Computed values

- LaCrO3(100) [Pnma] on SrTiO3(110) [Pm-3m]: r²SCAN+rVV10 interfacial work of separation 3.32 J m⁻², shortest film–substrate distance 1.92 Å, interface dipole -0.194 eV
- SrBr2(110) [P4/n] on MgB7(011) [Imma]: r²SCAN+rVV10 interfacial work of separation 0.742 J m⁻², shortest film–substrate distance 2.11 Å, interface dipole -0.369 eV
- Fm-3m Ag(100) on I-42d CuBS2(110): r²SCAN+rVV10 (remark: this method failed a lab check: work of separation) interfacial work of separation 0.658 J m⁻²
- CaS(100) [Fm-3m] on BaTiO3(100) [Amm2]: r²SCAN+rVV10 interfacial work of separation 1.78 J m⁻², shortest film–substrate distance 2.43 Å, interface dipole -0.248 eV